First-principles data

Ti substituted for Si at the coincidence interface of tetragonal WSi₂(110) and the Si-terminated 3C-SiC(111) surface (one solute per 0.71 nm² of interface, lattice-matched at 4:9 surface cells with a 0.2° twist, mismatch strain of -1.7% and -2.5% taken up by SiC) was studied in r²SCAN (remark: not checked against measurements; an idealized interface, with no sites tried inside the SiC), where its min E_seg vs. substitutional solute in bulk WSi₂ (E_seg < 0: segregation favored) equals -1.95 eV.

Within r²SCAN, Al replacing W at the (211) twin in C11b-structured WSi₂ (W-site substitution at the site of greatest compression, GB area per solute 0.85 nm²) (remark: not checked against measurements) is found to have a segregation energy relative to a substitutional site in bulk WSi₂ (negative = favorable segregation) of -0.63 eV.

Within GGA-PBEsol, substitutional Al on W sites at the WSi₂(110)/TiN(111) interface (tetragonal WSi₂, Ti-terminated TiN) (one solute per 0.71 nm² of interface, lattice-matched at 4:9 surface cells with a 0.2° twist, mismatch strain of 1.2% and 0.4% taken up by TiN) (remark: not checked against measurements; an idealized interface, with no sites tried inside the TiN) is found to have a min E_seg vs. substitutional solute in bulk WSi₂ (E_seg < 0: segregation favored) of -2.15 eV.